An In atom (bonded to 4 O; 3.16 Å from the defect) at an O vacancy (charge +2; the missing O was bonded to 1 In, 1 Ga and 1 Zn; nearest metals Zn at 2.4 Å, In at 2.5 Å, Ga at 2.7 Å, Zn at 3.0 Å and In at 3.2 Å) in amorphous InGaZnO₄ with a low mass density of 5.53 g cm⁻³ was studied in r2SCAN (remark: such values missed their lab check, which had only other elements; a learned potential made the glass), where its C_Q(¹¹⁵In) equals 278 MHz and its asymmetry parameter of the nuclear quadrupole interaction equals 0.28.

Within HSE06 on r²SCAN geometries, an In atom (bonded to 6 O; 2.55 Å from the defect) at interstitial H (charge -1; as a hydroxyl; nearest metals In at 2.3 Å, In at 2.6 Å, In at 2.7 Å, In at 2.8 Å and In at 3.0 Å) in amorphous-phase In₂O₃ (remark: such values missed their lab check, which had only other elements; a learned potential made the glass; it may ionize in a larger cell; metals trap two of the electrons, and in HSE06 such forms are almost never as stable as charge +1; includes a lasting rearrangement of the glass) is found to have a C_Q(¹¹⁵In) of 74 MHz.

Within HSE06 on r²SCAN geometries, an In atom (bonded to 6 O; 3.34 Å from the defect) at interstitial H (charge -1; as a hydroxyl; nearest metals Ga at 2.4 Å, Ga at 2.5 Å, In at 2.7 Å, Ga at 2.8 Å and In at 3.0 Å) in amorphous oxide of In and Ga in the atomic ratio 3:1 (remark: such values missed their lab check, which had only other elements; a learned potential made the glass; it may ionize in a larger cell; metals trap two of the electrons, and in HSE06 such forms are almost never as stable as charge +1; includes a lasting rearrangement of the glass) is found to have a C_Q(¹¹⁵In) of 264 MHz.

Within LAK on r²SCAN geometries, an In atom (bonded to 6 O; 2.52 Å from the defect) at an O vacancy holding one H (charge -1; as H on metal; the missing O was bonded to 2 In and 2 Ga; nearest metals In at 1.5 Å, Zn at 1.7 Å, In at 2.3 Å, Ga at 2.8 Å and Ga at 3.7 Å) in amorphous indium gallium zinc oxide with an atomic ratio of In:Ga:Zn = 4:2:3 (remark: such values missed their lab check, which had only other elements; a learned potential made the glass; metals trap two of the electrons, and in HSE06 such forms are almost never as stable as charge +1) is found to have a C_Q(¹¹⁵In) of -138 MHz.

An In atom (bonded to 5 O; 3.28 Å from the defect) at interstitial H (charge -1; as H on metal; nearest metals Zn at 1.7 Å, Zn at 1.8 Å, Zn at 1.9 Å, In at 3.3 Å and In at 3.3 Å) in amorphous indium gallium zinc oxide with an atomic ratio of In:Ga:Zn = 5:1:3 was studied in LAK on r²SCAN geometries (remark: such values missed their lab check, which had only other elements; a learned potential made the glass; usually not the lowest form at this charge), where its C_Q(¹¹⁵In) equals -271 MHz.

Within LAK on r²SCAN geometries, an In atom (bonded to 6 O at 2.14 to 2.30 Å) (the higher in coupling of 2 such) in amorphous In-Ga-Zn oxide (In:Ga:Zn = 4:1:1) (defect-free, quenched sample 4) (remark: such values missed their lab check, which had only other elements; a learned potential made the glass) is found to have a C_Q(¹¹⁵In) of 94 MHz.

Within HSE06 on r²SCAN geometries, an In atom (bonded to 6 O; 4.00 Å from the defect) at an O vacancy (charge 0; the missing O was bonded to 3 Ga; nearest metals Ga at 1.5 Å, Ga at 1.6 Å, Ga at 2.2 Å, Ga at 3.5 Å and Ga at 3.9 Å) in amorphous oxide of In and Ga in the atomic ratio 1:5 (remark: such values missed their lab check, which had only other elements; a learned potential made the glass) is found to have a C_Q(¹¹⁵In) of -266 MHz.

An In atom (bonded to 5 O; 2.83 Å from the defect) at interstitial H (charge +1; as a hydroxyl; nearest metals Ga at 2.2 Å, Ga at 2.5 Å, Ga at 2.7 Å, In at 2.8 Å and Ga at 3.3 Å) in amorphous indium gallium zinc oxide with an atomic ratio of In:Ga:Zn = 2:2:1 was studied in LAK on r²SCAN geometries (remark: such values missed their lab check, which had only other elements; a learned potential made the glass), where its C_Q(¹¹⁵In) equals 246 MHz.

An In atom (bonded to 5 O at 2.08 to 2.17 Å) in amorphous indium gallium zinc oxide with an atomic ratio of In:Ga:Zn = 10:1:1 (no defects, quench #4) was studied in HSE06 on r²SCAN geometries (remark: such values missed their lab check, which had only other elements; a learned potential made the glass), where its C_Q(¹¹⁵In) equals 196 MHz.

Within LAK on r²SCAN geometries, an In atom (bonded to 5 O; to 6 O without the defect; 2.41 Å from the defect) at interstitial H (charge -1; as a hydroxyl; nearest metals In at 2.3 Å, In at 2.4 Å, In at 2.4 Å, In at 2.8 Å and In at 2.9 Å) in amorphous indium gallium zinc oxide with an atomic ratio of In:Ga:Zn = 3:1:2 (remark: such values missed their lab check, which had only other elements; a learned potential made the glass; it may ionize in a larger cell; metals trap two of the electrons, and in HSE06 such forms are almost never as stable as charge +1) is found to have a C_Q(¹¹⁵In) of 212 MHz.

Within HSE06 on r²SCAN geometries, an In atom (bonded to 5 O; 3.61 Å from the defect) at interstitial H (charge +1; as a hydroxyl; nearest metals Zn at 2.7 Å, In at 2.7 Å, In at 2.9 Å, Zn at 3.0 Å and In at 3.2 Å) in amorphous oxide of In and Zn in the atomic ratio 2:1 (remark: such values missed their lab check, which had only other elements; a learned potential made the glass) is found to have a C_Q(¹¹⁵In) of -170 MHz.

Within LAK on r²SCAN geometries, an In atom (bonded to 5 O; 2.77 Å from the defect) at interstitial H (charge -1; as a hydroxyl; nearest metals Ga at 2.5 Å, In at 2.6 Å, In at 2.8 Å, In at 2.9 Å and In at 3.0 Å) in amorphous oxide of In and Ga in the atomic ratio 1:1 (remark: such values missed their lab check, which had only other elements; a learned potential made the glass; metals trap two of the electrons, and in HSE06 such forms are almost never as stable as charge +1; includes a lasting rearrangement of the glass; the sign means little, as η is near 1) is found to have a C_Q(¹¹⁵In) of -272 MHz.

An In atom (bonded to 6 O; 2.68 Å from the defect) at interstitial H (charge -1; as H on metal; nearest metals Zn at 1.6 Å, Zn at 1.7 Å, In at 2.7 Å, Zn at 2.7 Å and In at 2.8 Å) in amorphous In-Zn oxide (In:Zn = 1:3) was studied in r2SCAN (remark: such values missed their lab check, which had only other elements; a learned potential made the glass; usually not the lowest form at this charge), where its C_Q(¹¹⁵In) equals 208 MHz and its asymmetry parameter of the nuclear quadrupole interaction equals 0.17.

Within LAK on r²SCAN geometries, an In atom (bonded to 5 O; 3.98 Å from the defect) at an O vacancy (charge 0; the missing O was bonded to 1 In, 1 Ga and 2 Zn; nearest metals Zn at 1.5 Å, Ga at 1.7 Å, In at 1.9 Å, Zn at 2.6 Å and Zn at 3.6 Å) in amorphous indium gallium zinc oxide with an atomic ratio of In:Ga:Zn = 2:1:2 (remark: such values missed their lab check, which had only other elements; a learned potential made the glass) is found to have a C_Q(¹¹⁵In) of 271 MHz.

Within LAK on r²SCAN geometries, an In atom (bonded to 5 O; 3.67 Å from the defect) at an O vacancy holding two H (charge 0; as two H on metals; the missing O was bonded to 3 In and 1 Ga; nearest metals Ga at 1.8 Å, In at 2.3 Å, In at 2.7 Å, In at 2.7 Å and In at 3.4 Å) in amorphous In-Ga-Zn oxide (In:Ga:Zn = 3:1:1) (remark: such values missed their lab check, which had only other elements; a learned potential made the glass) is found to have a C_Q(¹¹⁵In) of -299 MHz.

Within HSE06 on r²SCAN geometries, an In atom (bonded to 6 O; 2.66 Å from the defect) at an O vacancy holding two H (charge +2; as one H on metal and a hydroxyl; the missing O was bonded to 2 In, 1 Ga and 1 Zn; nearest metals Zn at 2.0 Å, Ga at 2.1 Å, In at 2.5 Å, In at 2.9 Å and Ga at 3.2 Å) in amorphous indium gallium zinc oxide with an atomic ratio of In:Ga:Zn = 1:2:1 (remark: such values missed their lab check, which had only other elements; a learned potential made the glass) is found to have a C_Q(¹¹⁵In) of 171 MHz.

An In atom (bonded to 6 O; 2.63 Å from the defect) at interstitial H (charge +1; as a hydroxyl; nearest metals In at 2.5 Å, In at 2.6 Å, Ga at 2.6 Å, In at 2.6 Å and In at 2.7 Å) in amorphous oxide of In and Ga in the atomic ratio 2:1 was studied in HSE06 on r²SCAN geometries (remark: such values missed their lab check, which had only other elements; a learned potential made the glass), where its C_Q(¹¹⁵In) equals -140 MHz.

Within HSE06 on r²SCAN geometries, an In atom (bonded to 5 O; 3.94 Å from the defect) at an O vacancy (charge 0; the missing O was bonded to 4 Ga; nearest metals Ga at 1.8 Å, Ga at 2.1 Å, Ga at 2.3 Å, Ga at 2.3 Å and Ga at 3.2 Å) in amorphous oxide of In and Ga in the atomic ratio 1:2 (remark: such values missed their lab check, which had only other elements; a learned potential made the glass) is found to have a C_Q(¹¹⁵In) of -303 MHz.

An In atom (bonded to 6 O; 3.03 Å from the defect) at interstitial H (charge -1; as H on metal; nearest metals In at 1.8 Å, In at 2.1 Å, Ga at 2.9 Å, In at 3.0 Å and Ga at 3.4 Å) in amorphous indium gallium zinc oxide with an atomic ratio of In:Ga:Zn = 2:3:1 was studied in HSE06 on r²SCAN geometries (remark: such values missed their lab check, which had only other elements; a learned potential made the glass; usually not the lowest form at this charge), where its C_Q(¹¹⁵In) equals -158 MHz.

Within LAK on r²SCAN geometries, an In atom (bonded to 6 O; 3.02 Å from the defect) at interstitial H (charge -1; as H on metal; nearest metals Ga at 1.9 Å, In at 2.0 Å, Zn at 2.5 Å, In at 3.0 Å and In at 3.1 Å) in amorphous indium gallium zinc oxide with an atomic ratio of In:Ga:Zn = 2:1:1 (remark: such values missed their lab check, which had only other elements; a learned potential made the glass; usually not the lowest form at this charge) is found to have a C_Q(¹¹⁵In) of -234 MHz.

Within r2SCAN, an In atom (bonded to 5 O; 2.60 Å from the defect) at interstitial H (charge +1; as a hydroxyl; nearest metals Zn at 2.4 Å, Zn at 2.5 Å, In at 2.6 Å, Zn at 2.7 Å and Zn at 3.0 Å) in amorphous indium gallium zinc oxide with an atomic ratio of In:Ga:Zn = 1:3:2 (remark: such values missed their lab check, which had only other elements; a learned potential made the glass) is found to have a C_Q(¹¹⁵In) of -264 MHz and an asymmetry parameter of the nuclear quadrupole interaction of 0.66.